Calculated properties

tetragonal ordered Sn$_{0.5}$Si$_{6.5}$C (P-42m) by GFN1-xTB (tight binding) → elastic constant C44 58.19 GPa, Poisson's ratio (Hill average) 0.305, Vickers hardness (empirical estimate) 6.978 GPa, longitudinal speed of sound in a polycrystal 7.773 km/s, transverse speed of sound in a polycrystal 4.114 km/s, elastic Debye temperature 510.4 K
tetragonal Ge1 In1 Ti2 (P4/mmm) by vdW-DF2 → elastic constant C44 36.04 GPa
cubic ordered Sn$_{0.5}$Si$_{2.5}$N$_{4}$ (F-43m) by PBEsol → elastic constant C44 256.3 GPa, Poisson's ratio (Hill average) 0.227, Vickers hardness (empirical estimate) 27.79 GPa, longitudinal speed of sound in a polycrystal 10.36 km/s, transverse speed of sound in a polycrystal 6.160 km/s, elastic Debye temperature 973.4 K
trigonal C3 Cr1 Ta3 W2 (P3m1) by MACE-MPA-0 (machine-learned potential) → elastic constant C44 95.94 GPa, Poisson's ratio (Hill average) 0.319, longitudinal speed of sound in a polycrystal 5.535 km/s, transverse speed of sound in a polycrystal 2.855 km/s, elastic Debye temperature 407.4 K